With WC, we obtain for LiOSeY [R3m, #160] (remark: doubtful) a hole mass (harmonic mean over directions) of 0.518 m_e.
Calculations on AgLaSi [I4<sub>1</sub>md, #109] (under biaxial strain of +2.4% in the (001) plane, other dimensions fixed) with r²SCAN (remark: without LO-TO splitting) yield a highest zone-center phonon of 273 cm-1.
Calculations on phi-AgIn2 [I4/mcm] with PBEsol (remark: without LO-TO splitting) yield a highest zone-center phonon of 173 cm-1.
Calculations on ordered Rb<sub>1.25</sub>Na<sub>0.75</sub>S [Pm, #6] with r²SCAN yield a density of 2.820 g/cm³, a mean distance to the nearest neighbour of 2.998 Å, a lattice constant a of 7.927 Å, a lattice constant b of 4.885 Å, a lattice constant c of 9.550 Å and a β of the conventional cell of 96.08 °.